crystal & case & theory & remark & log10 of the site-normalised net rate (s⁻¹) at 150 °C, parallel reactions not considered & log10 of the site-normalised net rate (s⁻¹) at 250 °C, parallel reactions not considered & log10 of the site-normalised net rate (s⁻¹) at 350 °C, parallel reactions not considered \\
\hline
methylated amorphous SiO2 (a model of SiOCH), with 2.8 Si-CH3 and 1.4 OH per nm² & reaction O-H* + Ru(EtCp)(NC4H4) → O-Ru(EtCp)* + pyrrole (Ru(EtCp)(NC4H4) = (ethylcyclopentadienyl)(pyrrolyl)ruthenium) at a full inhibitor layer of bis(dimethylamino)dimethylsilane (bound by SiMe2(NMe2)2 + H* → SiC4H12N* + C2H7N; 0.7 per nm²), 1.45 nm² cell, gas at 10 Pa & transition-state theory on HSE06-D3(BJ)//r2SCAN+rVV10 & not checked against measurements; from a constrained structure, not a true saddle; one patch of a glass that a learned potential made; the slab may have a lower form; the true top may be higher; with estimated vibrations & -12.4 & -9.4 & -7.5 \\